First-principles data

harmonic transition-state theory on optB88-vdW//rev-vdW-DF2 predicts that the reaction SiHCH3* → CH3* + SiH* on Si-terminated ZrSi2(021) (axes c < a < b) (remark: the same calculation in rev-vdW-DF2 missed its lab check on barriers) has a log10 of the rate constant of the forward reaction in s⁻¹ at 200 °C of -3.1, a log10 of the rate constant of the forward reaction in s⁻¹ at 300 °C of -0.3, a log10 of the rate constant of the forward reaction in s⁻¹ at 400 °C of 1.6 and a log10 of the reverse rate coefficient in s⁻¹ per surface site at 300 °C, for unit coverages of the reacting species of -3.8.
r2SCAN+rVV10 predicts that the band of the Si-H stretch of SiH3 bonded to Si (the lower in wavenumber of 2 such; one mode per cell) at the reacting site after the step SiH4(g) → SiH3* + H* (at an atom of a step's edge and the lower terrace's nearest (bare Si and bare C); with very narrow terraces) on otherwise H-covered 4H-SiC(000-1) with bilayer steps (2.6 nm² cell) (remark: not checked against measurements; the product may have lower forms) has an infrared intensity I⊥ (per cell, field perpendicular to the surface plane) of 51 km/mol.
RPBE ΔSCF on r2SCAN+rVV10 geometries gives a surface Ir atom (bonded to 9 Ir, and to Zr of the adsorbate; 0.1 Å above the adsorbate-free surface's top heavy atom) beside reacted ZrCp(NMe2)3 (split into C9H17N2Zr (on Ir) and C2H6N (on Ir)) on bare Ir(111) (coverage 0.98 per nm²) (remark: its lab check passed, but had no case like this; other products may be lower) an Ir 4f7/2 binding energy (referenced to the Fermi level, calibrated to one measured line) of 60.36 eV and a ΔBE(Ir 4f7/2) vs. the substrate peak of -0.44 eV.
scalar-relativistic CCSD(T) predicts that a pair of neutral Si and Ge atoms in vacuum (lowest potential curve found, separated-atom asymptote set to zero) (remark: not checked against measurements) has a potential energy of interaction with the atoms 1.1 Å apart of 43.91 eV, a potential energy of interaction with the atoms 1.2 Å apart of 28.73 eV, a potential energy of interaction with the atoms 1.3 Å apart of 18.39 eV, a potential energy of interaction with the atoms 1.4 Å apart of 11.21 eV, a potential energy of interaction with the atoms 1.5 Å apart of 6.237 eV and a potential energy of interaction with the atoms 1.6 Å apart of 2.859 eV.
harmonic transition-state theory on rev-vdW-DF2 gives (CH3)3CNH2* → (CH3)3CNH* + H* on W(110) (remark: this method missed its lab check on barriers) a log10 of the rate constant of the forward reaction in s⁻¹ at 200 °C of 6.1, a log10 of the rate constant of the forward reaction in s⁻¹ at 300 °C of 7.3, a log10 of the rate constant of the forward reaction in s⁻¹ at 400 °C of 8.1, a log10 of the reverse rate coefficient in s⁻¹ per surface site at 300 °C, for unit coverages of the reacting species of -1.1 and a base-10 logarithm of the reactive sticking coefficient at 300 °C of 0.0.
harmonic transition-state theory on RPBE//rev-vdW-DF2 predicts that the step from cyclo[C(CHCH2)CCHCHCH]* and O* (initial state) to cyclo[C(CHCH2)CCCHCH]* and OH* (final state) on the Ru(10-15) facet (remark: the barrier may be too low, as DFT didn't follow the whole path) has a common logarithm of the rate constant of the forward reaction in s⁻¹ per site, at 200 °C and unit coverages of -5.5, a common logarithm of the rate constant of the forward reaction in s⁻¹ per site, at 300 °C and unit coverages of -2.3, a common logarithm of the rate constant of the forward reaction in s⁻¹ per site, at 400 °C and unit coverages of 0.0 and a log10 of the reverse rate coefficient in s⁻¹ per surface site at 300 °C, for unit coverages of the reacting species of -1.6.
RPBE gives Li2Pd (P6/mmm) (remark: not checked against measurements; the lattice has imaginary phonons at 295 K in one or more functionals) a specific Sharvin conductance, (0001) plane of 0.791 ×10¹⁵ S/m², a specific Sharvin conductance, (10-10) plane of 0.402 ×10¹⁵ S/m², a specific Sharvin conductance, (11-20) plane of 0.388 ×10¹⁵ S/m², a specific Sharvin conductance, (10-11) plane of 0.684 ×10¹⁵ S/m² and a ⟨G/A⟩ in the ballistic limit, averaged over all plane normals of 0.563 ×10¹⁵ S/m².
PBEsol predicts that polar orthorhombic ZrO2 (space group Pca2_1) with 6.25% of the cations replaced by Sc and 3.12% of the anions replaced by F (zero external stress, single Zr30Sc2O62F2 SQS cell, concerted ferroelectric switching by O migration across the cation layers via Pbcm) (remark: not checked against measurements) has an energy barrier for polarization reversal of 127.8 meV per formula unit, an energy difference between the reversed and initial states at fixed dopant positions of 0.0 meV per formula unit and a Ps = ΔP/2 along the c axis of 64.6 μC cm⁻².
LDA predicts that a stack of α-In2Se3 (fourfold side down), α-In2Se3 (fourfold side down) and α-In2Se3 (fourfold side up) (bottom to top) in AbBcA CaAbC BaCcB stacking (stacking notation starts at the bottom, capitals mark anions) (remark: not checked against measurements; rough, as the gap is nearly or fully closed) has an atom-averaged electrostatic potential of layer 2 minus that of layer 1 (counting from the bottom) of -864.1 mV and an atom-averaged electrostatic potential of layer 3 minus that of layer 2 (counting from the bottom) of 57.3 mV.
CCSD(T)//ωB97X-D3(BJ) gives the gas-phase dissociative electron attachment e⁻ + BMe2Br → BMe2⁻ + Br (remark: not checked against measurements) a thermodynamic energy threshold E_thr at 0 K of 4.37 eV.
harmonic transition-state theory on optB88-vdW//rev-vdW-DF2 gives the reaction CH3O* → HCHO* + H* on Al/Co-terminated CoAl(110) (remark: the same calculation in rev-vdW-DF2 missed its lab check on barriers) a log10 of the rate constant of the forward reaction in s⁻¹ at 200 °C of 4.7, a log10 of the rate constant of the forward reaction in s⁻¹ at 300 °C of 6.1, a log10 of the rate constant of the forward reaction in s⁻¹ at 400 °C of 7.1 and a log10 of the reverse rate coefficient in s⁻¹ per surface site at 300 °C, for unit coverages of the reacting species of 5.2.
B2GP-PLYP-D3(BJ)//ωB97X-D3(BJ) gives ScCl(SH)⁻ formation by electron attachment to gas-phase ScCl2(SH) with loss of a neutral chlorine atom (remark: not checked against measurements) a thermodynamic energy threshold E_thr at 0 K of 3.78 eV.
r²SCAN predicts that N_{O}–C_{Si} in quartz (SiO2) (P3221) (charge -1, C1 symmetry, atom: the defect's N, with 1 C and 1 Si as neighbours) (remark: the structure may be metastable in r2SCAN) has an Einstein wavenumber ν̃_E in the stiffest direction with the remaining atoms held fixed of 1227 cm⁻¹, an Einstein wavenumber along the intermediate principal axis (all other atoms fixed) of 546 cm⁻¹ and a lowest principal Einstein frequency of the atom with the rest of the lattice held fixed of 402 cm⁻¹.
transition-state theory on ωB97M-V//PBE0-D3(BJ) gives the gas-phase reaction Ge(hmds)2 + H2O → Ge(hmds)(OH) + SiMe3(NHSiMe3) (hmds: bis(trimethylsilyl)amido) (remark: not checked against measurements; the barrier from the reactants' complex may be much higher) a log10(k′/s⁻¹), with k′ the pseudo-first-order rate constant at 100 Pa co-reactant and 200 °C of -0.1, a log10(k′/s⁻¹), with k′ the pseudo-first-order rate constant at 100 Pa co-reactant and 300 °C of 0.2 and a log10(k′/s⁻¹), with k′ the pseudo-first-order rate constant at 100 Pa co-reactant and 400 °C of 0.5.
r2SCAN+rVV10//rev-vdW-DF2 gives AlHBr2* dissociation to AlHBr* + Br* on the (110) face of the γ phase of TiAl, Al-terminated (remark: the same calculation in rev-vdW-DF2 missed its lab check; the slab's lower magnetic state isn't used) a barrier height from the adsorbed reactant to the transition state of 0.38 eV and an ETS relative to the gas-phase reactant of -1.93 eV.
transition-state theory on HSE06-D3(BJ)//r2SCAN+rVV10 predicts that the reaction C5H13O2Si* + H2 → C5H14O2Si + H* at a full inhibitor layer of trimethoxy(propyl)silane (bound by Si(nPr)(OMe)3 + H* → SiC5H13O2* + CH4O; 2.0 per nm²) on amorphous TiO2 with 4.1 OH per nm² (1.46 nm² cell, gas at 10 Pa) (remark: r2SCAN+rVV10 missed its lab check on layers' densities and losses; one patch of a glass that a learned potential made; the loss may only thin the layer) has a log10 of the net rate per site in s⁻¹ at 150 °C, for this reaction in the absence of competing ones of -23.4, a log10 of the net rate per site in s⁻¹ at 250 °C, for this reaction in the absence of competing ones of -18.4, a log10 of the net rate per site in s⁻¹ at 350 °C, for this reaction in the absence of competing ones of -15.0 and a log10 of the net rate per site in s⁻¹ at 450 °C, for this reaction in the absence of competing ones of -12.6.